Formula, Symmetry, System, Method, Remark, Result
amorphous HfO2 with 6.7 F atoms/nm², -, "Si atom (bonded to 2 N and 2 C) of intact adsorbed SiMe2(NMe2)2, coverage 0.84 × 10¹⁴ cm⁻²", PBEsol ΔSCF on r2SCAN+rVV10 geometries, "not checked against measurements; one small patch, and a learned potential made the glass; the surface is metastable, as it has a lower form", core-level Si 2p3/2 binding-energy shift (relative to Si bonded to 2 N and 2 C in gaseous SiMe2(NMe2)2) 1.48 eV
clean wurtzite ZnO(10-10), -, "F atom (in F5Mo; bonded to Mo, and to Zn of the surface; F-Mo 2.01 Å, F-surface Zn 1.94 Å) of reacted MoF6 (split into F5MoO (with O from the slab, on Zn) and F (on Zn)), coverage 0.75 × 10¹⁴ cm⁻²", PBEsol ΔSCF on r2SCAN+rVV10 geometries, "its lab check passed, but had no case like this; other products may be lower", "core-level F 1s binding energy (from the vacuum level of the adsorbate-free surface, calibrated to one measured line) 690.75 eV"
trigonal niobium subnitride, P-31m, "Cr diffusion by exchange with a vacancy, replacing niobium, with a niobium-site vacancy as its partner", DFT (r2SCAN), -, Bader charge of Cr (at the transition state) 0.51 e; magnetic moment of Cr (at the transition state) 1.52 μB; relaxation volume (at the transition state) -6.8 Å³; shortest Cr-N distance (at the transition state) 2.03 Å; shortest Cr-Nb distance (at the transition state) 2.50 Å
RuTi, Pm-3m, Y on Ti's site, optB86b-vdW on r2SCAN geometries, not checked against measurements, solution energy (against bulk Y and bulk Ti) 1.70 eV
clean (110) surface of molybdenum, -, "band of the Mo-O stretch of O bonded to C and three Mo (the higher in wavenumber of 2 such; one mode per cell) at the reacting site before the step OMe* → O* + CH3* (earlier: OMe is adsorbed alone), 1.1 nm² surface cell", rev-vdW-DF2, such values missed their lab check in r2SCAN+rVV10, harmonic wavenumber 380 cm-1
"freestanding (0001)-oriented film of wurtzite AlN (P63mc, 2 cation layers thick)", -, "2×2 in-plane supercell, A = 33 Å², 3 OH⁻ added to the positive termination and an equal number of H⁺ to the negative one", r2SCAN+rVV10, not checked against measurements; it may have no barrier to the lower form; sensitive to the arrangement of H; only metastable; the k-mesh can miss a band edge, "electron affinity (from the bulk band edge, polarization's positive face) 2.05 eV; electron affinity (from the bulk band edge, polarization's negative face) -0.07 eV"
Pt(CH3)2Cp adsorbed on Pt(111), -, -, rev-vdW-DF2, "an adsorbate's ring lies on the surface, and has nearly left its metal", shortest bond from adsorbate Pt to surface Pt 2.62 Å; shortest bond from adsorbate C to surface Pt 2.10 Å; longest Pt-C bond length within the adsorbate 2.08 Å; longest C-C bond length within the adsorbate 1.52 Å
amorphous In-Zn oxide (In:Zn = 2:1), -, "O atom (bonded to 1 In and 3 Zn; 3.47 Å from the defect) at interstitial H (charge -1; as a hydroxyl; nearest metals Zn at 2.5 Å, In at 2.5 Å, Zn at 2.5 Å, In at 2.9 Å and Zn at 3.1 Å)", LAK on r2SCAN geometries, "such values missed their lab check; a learned potential made the glass; it may ionize in a larger cell; metals trap two of the electrons, and in HSE06 such forms are almost never as stable as charge +1", quadrupole coupling C_Q of ¹⁷O -1.70 MHz